[DFT (r2SCAN)] rock-salt ZrN (Fm-3m), +1.2% biaxial strain in the (001) plane: electron-phonon resistivity at 300 K = 16.2 μΩ·cm; vs expt.: unstrained ZrN (fcc, Fm-3m): resistivity 21 μΩ cm
[PET-MAD-S 1.6 (machine-learned potential)] C2NbSi (P3m1, #156): E_f = -0.07 eV/atom
[DFT-PBEsol] CuIr (P4/mmm, #123): electron-phonon resistivity at 300 K = 14.4 μΩ·cm
[DFT-PBEsol] gamma titanium aluminide: Θ_D (elastic) = 559.9 K